| formula | symmetry | case | theory | remark | result |
|---|---|---|---|---|---|
| ordered Ta0.5Nb0.5SSe | No. 8 | 2D slab, layer number N = 1 | PBE+D3(BJ) | - | cleaving energy 0.55 J/m² |
| NbW2 | I4/mmm | neutral W vacancy, 27-atom cell, W-rich | vdW-DF2 | doubtful: it includes the strain energy of another functional's geometry | formation energy 2.94 eV |
| ordered CdTe0.25S0.75 | No. 215 | - | RPBE | - | cell volume per atom 29.7 Å^3/atom |
| MnCoFe4O8 | No. 216 | - | GGA-PBEsol | doubtful: it includes the strain energy of another functional's geometry | formation energy per atom -1.17 eV/atom |